Formula & Space group & Case & Functional & WF [eV] & expt. \\
\hline
(0 1 1)-oriented BaAu$_2$GeTe$_4$ surface & No. 23 & Te termination above Au & r²SCAN+rVV10 & 4.9 & - \\
(100) MgY$_{2}$Ge$_{2}$ surface & P4/mbm & half a plane of Mg termination above Ge & r2SCAN meta-GGA & 3.9 & - \\
cubic Laves phase LuAl2 & Fd-3m & (110) surface, ending in LuAl over Al & r2SCAN meta-GGA & 3.5 & - \\
(111) D03 GaFe$_{3}$ surface & - & Fe termination above Fe and Ga & r2SCAN meta-GGA & 3.9 & - \\
(001) NbMnCa$_{2}$O$_{6}$ surface & P2$_{1}$/c & 2 O termination above MnNb & r2SCAN meta-GGA & 4.3 & - \\
(0001) AlZn$_{2}$RhY$_{4}$ surface & R$\bar{3}$m & half a plane of Zn termination above Y & r2SCAN meta-GGA & 3.3 & - \\
(001) AuMgSr surface & Pnma & Sr termination above Au & r2SCAN meta-GGA & 2.5 & - \\
(110) InSc$_{3}$ surface & Pm$\bar{3}$m & 2 Sc termination above ScIn & r2SCAN meta-GGA & 3.2 & - \\
(001) Zr$_{7}$S$_{12}$ surface & P$\bar{1}$ & Zr termination above 6 S and 6 Zr & r2SCAN meta-GGA & 3.2 & - \\
C40 TaSi2 & P6422 & (10-11) surface, ending in Si over TaSi & r2SCAN meta-GGA & 4.6 & TaSi2 (P6222): work function 4.71 eV (298 K) \\
PdGe2 & Fm-3m & (100) surface, ending in 2 Ge over Pd & r2SCAN meta-GGA & 4.2 & - \\
(2 0 $\bar{1}$)-oriented Er$_3$CoSi$_3$ surface & No. 12 & Er termination above Er$_2$Si & r2SCAN meta-GGA & 2.6 & - \\
Li2Tm3Ge3 & Cmcm & (001) surface, ending in Tm over Li & r2SCAN meta-GGA & 3.1 & - \\
(101) AlGaPd$_{2}$Sr surface & P4/nmm & half a plane of Sr termination above PdGa & r2SCAN meta-GGA & 2.9 & - \\
(110) RuNb surface & P4/mmm & RuNb termination above RuNb & r2SCAN meta-GGA & 4.3 & - \\
(101) Hg$_{2}$GeSiAs$_{4}$ surface & I$\bar{4}$ & Hg termination above As and Ge & r²SCAN+rVV10 & 4.9 & - \\
(10$\bar{1}$1) CuGeAsSe surface & R3m & half a plane of Se termination above Cu & r2SCAN meta-GGA & 5.3 & - \\
(211) Ga$_{2}$Ta$_{3}$ surface & P4/mbm & half a plane of Ta termination above Ta and 2 Ga & r2SCAN meta-GGA & 4.5 & - \\
ZrTiInN & P-3m1 & (0001) surface, ending in In over Zr & r2SCAN meta-GGA & 4.0 & - \\
(110) Cr$_{3}$Ta$_{3}$C surface & Fd$\bar{3}$m & half a plane of Cr termination above Ta$_{2}$Cr$_{3}$C & r2SCAN meta-GGA & 4.1 & - \\
(10$\bar{1}$0) MoZrP surface & P$\bar{6}$2m & Zr termination above P & r2SCAN meta-GGA & 3.7 & - \\
(01$\bar{1}$2) ZnIr$_{3}$Sc$_{4}$ surface & R$\bar{3}$m & half a plane of Ir termination above 2 Sc & r2SCAN meta-GGA & 3.6 & - \\
(10$\bar{1}$1) CaCu5-type Fe$_{5}$Y surface & - & half a plane of Fe termination above Fe and YFe$_{2}$ & r2SCAN meta-GGA & 3.9 & - \\
Zr3Co2CuAl3 & P-62m & (11-20) surface, ending in Al over 2 Zr & r2SCAN meta-GGA & 3.8 & - \\
Fe2Pd3Au & P4/mmm & (100) surface, ending in half a plane of Pd over Fe2Au & r2SCAN meta-GGA & 4.3 & - \\
(001) TiSc$_{4}$N$_{5}$ surface & I4/mmm & ScN termination above ScN, ScN and TiN & r2SCAN meta-GGA & 2.8 & - \\
(0001) AgPt$_{2}$PdMg$_{4}$ surface & R$\bar{3}$m & half a plane of Ag termination above Mg & r2SCAN meta-GGA & 3.9 & - \\
Ag2BeSnTe4 & I-42m & (110) surface, ending in BeSnTe2 over Te & r²SCAN+rVV10 & 5.3 & - \\
(100) Pd$_{3}$RuLa$_{2}$Ge$_{4}$ surface & P$\bar{4}$m2 & LaRuPdGe$_{2}$ termination above LaPd$_{2}$Ge$_{2}$ & r2SCAN meta-GGA & 3.9 & - \\
(100) Ga$_{5}$CoY surface & P4/mmm & half a plane of Ga termination above YCoGa$_{2}$ & r2SCAN meta-GGA & 4.4 & - \\
(10$\bar{1}$1) strontium digallide surface & P6/mmm & Ga termination above Sr & r2SCAN meta-GGA & 3.4 & - \\
SmRhSi3 & I4mm & (101) surface, ending in Si over Si and Rh & r2SCAN meta-GGA & 4.8 & - \\